Computed values

[HSE06 on r2SCAN geometries] amorphous InGaZnO4, O atom (neighbours Ga at 2.04 Å (which has 5 O), In at 2.12 Å (6 O), In at 2.13 Å (5 O), In at 2.49 Å (5 O); 2.61 Å from the defect) at an O vacancy (charge +1; the missing O was bonded to 3 In and 1 Zn; nearest metals In at 2.1 Å, In at 2.3 Å, In at 2.4 Å, Zn at 2.4 Å and Zn at 3.0 Å) (remark: a learned potential made the glass; it may ionize in a larger cell; this form is never the stable one in HSE06): s-orbital spin population in the atom's PAW sphere = 0.011 electrons, p contribution to the atom's net spin in its projector augmented-wave (PAW) sphere = 0.030 electrons